OsAl (Pm$\bar{3}$m, #221), Mn dissolved, Δμ$_i$ ≤ 0 and vacancy E$_f$ ≥ 0 as the only bounds on the rich limits, no limits from other compounds; r2SCAN (remark: this method missed its lab check); activation energy for Al-vacancy-mediated diffusion at equilibrium under Os-rich conditions, referenced to the most stable site 7.23 eV; equilibrium E$_a$ for Al-vacancy-assisted diffusion from the ground-state site, Al-rich 9.67 eV
ZrCl4 adsorbed on β-Si3N4(0001) with 6.0 Cl and 6.0 NH per nm², coverage 0.67 per nm², intact; RPBE-D3//r2SCAN+rVV10 (remark: not checked against measurements); electronic adsorption energy ΔE$_{ads}$, exothermic negative -0.33 eV
α-As$_2$Se$_3$, substitutional Sr impurity at the As site (Sr$_\text{As}$), occupying 4e with 3 Se neighbours at an average 2.42 Å; HSE06 (remark: a charge may not be stable; not checked against measurements); ε(+/-) − E$_v$ 0.94 eV; E$_c$ − ε(+/-) 1.10 eV
antipolar orthorhombic (Pbca) Hf0.5Zr0.5O2 with N on 3.12% of the anion sites and compensating vacancies on 1.56% of the O sites, clamped to the polar phase's (111) plane at 0% biaxial strain, in its own lowest orientation, one quasi-random Hf16Zr16O61N2 cell; HSE06 on r2SCAN+rVV10 geometries (remark: not checked against measurements); theoretical energy band gap (counting any defect levels) 4.64 eV
an SnS-type monolayer of SnSiSSe (Si and S above, Sn and Se below), relaxed from a polar start; HSE06 on r2SCAN+rVV10 geometries (remark: not checked against measurements; another form is lower than the polar one); 2D polarization (in-plane) 529 pC/m; electrostatic potential offset of the upper vacuum from the lower vacuum -1.023 V; mean effective charge of a metal cation over its polar off-centre shift 4.0 e
clean silver (111) surface, ordered monolayer of the alcohol C12H26O (R-OH → RO* + ½ H2, R = dodecyl), 5.56 molecules/nm², 2 per cell; optB88-vdW on rev-vdW-DF2 geometries (remark: not checked against measurements; noisy by about 0.05 eV); work function of the unfunctionalized surface 4.79 eV
bare Ir(111) surface, Cl atom (bonded to W, and to Ir of the surface; Cl-W 2.55 Å, Cl-surface Ir 2.40 Å; one of 2 alike) of intact adsorbed WOCl4, adsorbate coverage of 0.98 per nm²; r2SCAN on r2SCAN+rVV10 geometries (remark: partly dissociated, with a bond stretched by over 18%; at best metastable, as a reacted form is lower); net Bader charge of the chlorine atom in the ground state -0.44 e; final-state partial charge on Cl from Bader analysis, including the charge of the core hole 0.02 e; number of electrons gained by the adsorbate on core-hole formation from Bader analysis, which overestimates the charge transfer 0.69; difference between the highest and lowest initial-state Cl 2p3/2 shifts of like atoms 0.44 eV
W(110) with one top-layer W atom replaced by Pd; rev-vdW-DF2; height h of Pd above the top atoms of the bare surface 0.06 Å; Pd off-centering distance 0.06 Å; shortest d(Pd–W) 2.75 Å; net Bader charge of Pd -0.71 e; max. host atom displacement 0.07 Å
OH-terminated amorphous SiO$_2$ (4.1 OH nm⁻²), F atom (in F2Si; bonded to Si; one of 2 alike) of the adsorbed product of the step O-H* + O-SiF3* → (O)2SiF2* + HF (earlier: SiF4 binds at O-H and loses F as HF), adsorbate coverage of 0.69 per nm²; r2SCAN ΔSCF on r2SCAN+rVV10 geometries (remark: not checked against measurements; one small patch, and a learned potential made the glass; the surface is metastable, as it has a lower form; the product may have lower forms); F 1s binding energy shift relative to F bonded to Si in gas-phase SiF$_4$ -1.27 eV; initial-state contribution to the fluorine 1s chemical shift from fluorine bonded to silicon in SiF$_4$ vapour -0.33 eV; final-state contribution to the F 1s core-level shift relative to F bonded to Si in gas-phase SiF$_4$ -0.94 eV
free monolayer of h-BN, one impact of a neutral 15 eV Ar atom, incident along the normal, on a line that passes 0.71 Å from B at the top and 0.73 Å from N at the top, slab at 0 K, at the moment of the greatest force on the projectile; r2SCAN (remark: not checked against measurements; one trajectory, not a mean); potential energy referenced to the undisturbed surface and a distant projectile 7.36 eV
gaseous BCl2(NHtBu), name: (tert-butylamino)dichloroborane; binary-encounter-Bethe (BEB) theory on G0W0 levels//ωB97X-D3(BJ) (remark: not checked against measurements); total electron ionization cross section at 12 eV 0.336 Å²; total electron ionization cross section at 15 eV 2.46 Å²; total electron ionization cross section at 20 eV 7.56 Å²; total electron ionization cross section at 30 eV 14.9 Å²; total electron ionization cross section at 50 eV 21.0 Å²; total electron ionization cross section at 70 eV 22.1 Å²
GaP, Au interstitial (Au$_\text{i}$); HSE06 (remark: a lower state may be missing; a further charge may be stable; this method missed its lab check); highest stable defect charge state 1 e; lowest value of q among the stable charge states -1 e
vapor-phase conversion of VCl$_4$ and CH$_3$ into VCl$_3$ and CH$_3$Cl by an abstraction mechanism; PBE0-D3(BJ)//ωB97X-D3(BJ) (remark: the same calculation in ωB97M-V missed its lab check on transition metals' reaction enthalpies); heat of reaction ΔH at 298 K -62.7 kJ mol⁻¹
Ta$_2$AlC (P6$_3$/mmc, #194), bound N–vacancy pair, with the vacancy on the Al site,, N coordinated by 3 Al and 2 Ta; PBEsol on rescaled r2SCAN geometries (remark: not checked against measurements; a site further from the vacancy may bind it more); binding energy E$_b$ between the vacancy and the N interstitial (zero-point vibrations omitted, positive if binding is favourable) -0.10 eV; vacancy trap binding energy for the nitrogen interstitial (attraction positive, r2SCAN ZPVE included) -0.10 eV
Mn-doped Σ5 (001) twist grain boundary in bcc Mo, 0.99 nm² per solute atom; r2SCAN (remark: not checked against measurements); free-surface segregation energy, ΔE$_{seg}$^FS, relative to substitutional solute in bulk Mo, with the solute where cleavage leaves it (negative = segregation favored) -0.88 eV
amorphous oxide of In and Zn in the atomic ratio 1:5, O atom (bonded to 1 In and 2 Zn; to 1 In and 3 Zn without the defect; 3.09 Å from the defect) at an O vacancy (charge 0; the missing O was bonded to 1 In and 3 Zn; nearest metals Zn at 1.7 Å, Zn at 1.7 Å, Zn at 1.7 Å, In at 2.5 Å and In at 3.4 Å); r2SCAN (remark: not checked against measurements; a learned potential made the glass; with the core hole its sign may differ); O 1s XPS binding energy shift (initial-state approximation) referenced to the mean of all O sites in the defect-free film -0.08 eV; O 1s BE shift (initial state only, same atom, defective minus pristine) -0.22 eV
the reaction CH3NH* → CH2NH* + H* on Al-terminated NiAl(100); RPBE//rev-vdW-DF2 (remark: the barrier may be too low, as DFT didn't follow the whole path); E$_a$ from the adsorbed reactant 1.20 eV
Si-terminated bare CoSi$_2$(111) surface (outermost trilayer Si-Co-Si), surface Si atom (bonded to 3 Co and Si, and to N of the adsorbate; 0.1 Å above the adsorbate-free surface's top heavy atom) beside intact adsorbed Al(NMe2)3, adsorbate coverage of 0.91 per nm²; r2SCAN on r2SCAN+rVV10 geometries; net Bader charge of the silicon atom in the ground state 0.95 e; final-state partial charge on Si from Bader analysis, including the charge of the core hole 0.08 e
interstitial oxygen in amorphous indium zinc oxide (In:Zn = 1:1), at a site where it rests at charge 0 as a peroxide ion, with O bonded to Zn at 1.99 Å, Zn at 2.16 Å, In at 2.21 Å, and O bonded to Zn at 2.12 Å, Zn at 2.19 Å, In at 2.30 Å; DD-PBE0 (remark: a learned potential made the glass; not checked against measurements, and a related check on crystals missed; a single hole may be bound too weakly; one site in one model; includes a lasting rearrangement of the glass); effective U of the defect -0.69 eV
Os (P63/mmc), Ni on Os's site; PBEsol on r2SCAN geometries (remark: not checked against measurements); E$_{sol}$(Ni) vs. bulk Ni 0.67 eV
bare monoclinic ZrO$_2$($\bar{1}$11) substrate, ordered monolayer of the carboxylic acid C13H23F3O2 (R-COOH → RCOO* + H*, R = 12,12,12-trifluorododecyl, H* on a surface anion), 4.51 molecules/nm², 2 per cell; rev-vdW-DF2; number of gauche defects in the tails 0 per cell; average number of bonds anchoring the adsorbate to the surface 1.5 per molecule; average O–Zr bond length (molecule–surface) 2.18 Å
amorphous oxide with a metal composition of In:Ga:Zn = 10:1:1, O atom (bonded to 3 In and 1 Zn; 3.05 Å from the defect) at an O vacancy (charge +2; the missing O was bonded to 2 In and 1 Ga; nearest metals Ga at 2.1 Å, In at 2.4 Å, In at 2.4 Å, Zn at 2.9 Å and In at 3.5 Å); LAK on r2SCAN geometries (remark: such values missed their lab check; a learned potential made the glass); C_Q(¹⁷O) 3.70 MHz
C (Fd$\bar{3}$m, #227), complex of a substitutional Sn impurity and a monovacancy (Sn$_\text{C}$–V$_\text{C}$), charge 0, spin 1, about D3d symmetry, nucleus: C with 4 C at 1.52 to 1.55 Å, 2.4 Å from the atom with the most spin, mean of 12 alike; r2SCAN on HSE06 geometries (remark: in a test radical the isotropic part was over 25% off the all-electron value); A$_{iso}$(¹³C) 5.32 MHz; dipolar ¹³C hyperfine coupling constant T (A∥ = a$_{iso}$ + 2T) 1.26 MHz
AlN, complex of a substitutional Mg impurity at the Al site and a substitutional Ti impurity at the Al site (Mg$_\text{Al}$–Ti$_\text{Al}$), energetically preferred configuration in each charge state; HSE06 (remark: not checked against measurements); lowest eigenvalue of the elastic dipole tensor in charge state 0 (positive for lattice expansion) 6.2 eV; median of the three elastic dipole tensor eigenvalues for the defect with charge 0 (positive when the crystal tends to expand) 11.4 eV; largest eigenvalue of the defect force-dipole tensor at charge 0 (positive when the defect expands the lattice) 11.4 eV